DFT results

r2SCAN+rVV10 predicts that Ti3Fe4P8 [P-3m1] has a net spin moment of 0.40 μ_B/atom.